Simulation summary

initially clean Si(111)-(2×2) adatom–rest-atom surface after adsorption of 3.9 Br atoms per nm², removal of one surface atom as SiBr2(g), in-plane supercell area: 1.53 nm2
functional: rev-vdW-DF2//r2SCAN+rVV10
remark: not checked against measurements; an upper bound
lowest removal energy found among the sites, with any ligands supplied by the surface: 4.22 eV